With PBE0-D3(BJ)/SMD//B3LYP-D4 with 12 explicit outer waters, we obtain for the aqueous equilibrium [TiO(H2O)5]²⁺ + C9H7NO ⇌ [TiO(C9H7NO)(H2O)4]²⁺ + H2O (ligand, in any protonation state: 8-hydroxyquinolinate) (remark: not checked against measurements, and ωB97M-V/SMD's mean absolute error on binding constants is 2.5 log units) a log10 of the equilibrium constant at 25 °C of 7.5.
With ωB97M-V/SMD//B3LYP-D4 with 12 explicit outer waters, we obtain for the reaction [Ge(C2H4NO2)(OH)5]²⁻ + C2H5NO2 ⇌ [Ge(C2H4NO2)2(OH)4]²⁻ + H2O in aqueous solution (ligand, in any protonation state: glycinate) (remark: not checked against measurements, and ωB97M-V/SMD's mean absolute error on binding constants is 2.5 log units) a log10 of the equilibrium constant at 25 °C of -2.0 and a standard Gibbs energy of reaction at 25 °C of 11.7 kJ/mol.
With ωB97M-V/SMD//B3LYP-D4 with no outer waters, we obtain for the aqueous conversion of [Zr(OH)4(H2O)2] and C6H5NO2 into [Zr(C6H4NO2)(OH)3(H2O)] with elimination of 2 H2O (ligand, in any protonation state: picolinate) (remark: not checked against measurements, and ωB97M-V/SMD's mean absolute error on binding constants is 9.3 log units) a log10 of the equilibrium constant at 25 °C of 9.5 and a standard Gibbs energy of reaction at 25 °C of -54.1 kJ/mol.
Calculations on the aqueous equilibrium [MoO3(C3H2O4)(H2O)]²⁻ + C3H4O4 ⇌ [MoO2(C3H2O4)(C3H3O4)(OH)]²⁻ + H2O (ligand, in any protonation state: malonate) with LC-ωPBE-D3(BJ)/SMD//B3LYP-D4 with no outer waters (remark: not checked against measurements, and ωB97M-V/SMD's mean absolute error on binding constants is 9.3 log units) yield a log10 of the equilibrium constant at 25 °C of 6.1.
Calculations on the solution equilibrium [TiO(OH)4]^2- + C2H6O2 <=> [TiO(C2H4O2)(OH)2]^2- + 2 H2O with water as the solvent (ligand, in any protonation state: ethylene glycol) with r2SCAN-D4/SMD//B3LYP-D4 with 12 explicit outer waters (remark: not checked against measurements, and ωB97M-V/SMD's mean absolute error on binding constants is 2.5 log units) yield a log10 of the equilibrium constant at 25 °C of 6.2.
Calculations on the aqueous equilibrium [WO(C6H4O2)(C6H5O2)(OH)] + C6H6O2 ⇌ [WO(C6H4O2)(C6H5O2)2] + H2O (ligand, in any protonation state: catecholate) with r2SCAN-D4/SMD//B3LYP-D4 with no outer waters (remark: not checked against measurements, and ωB97M-V/SMD's mean absolute error on binding constants is 9.3 log units) yield a log10 of the equilibrium constant at 25 °C of -1.3.
Calculations on the reaction [TaO(OH)4(H2O)]⁻(aq) + C3H6O3(aq) ⇌ [Ta(C3H4O3)(OH)4]⁻(aq) + 2 H2O (ligand, in any protonation state: L-lactate) with ωB97M-V/SMD//B3LYP-D4 with no outer waters (remark: not checked against measurements, and ωB97M-V/SMD's mean absolute error on binding constants is 9.3 log units) yield a log10 of the equilibrium constant at 25 °C of 12.1 and a standard Gibbs energy of reaction at 25 °C of -68.8 kJ/mol.
Calculations on the complexation reaction [MoO2(C2O4)2]²⁻ + C2H2O4 = [MoO2(C2HO4)2(C2O4)]²⁻ in water (ligand, in any protonation state: oxalate) with ωB97M-V/C-PCM//B3LYP-D4 with no outer waters (remark: not checked against measurements, and ωB97M-V/SMD's mean absolute error on binding constants is 9.3 log units) yield a log10 of the equilibrium constant at 25 °C of -3.5.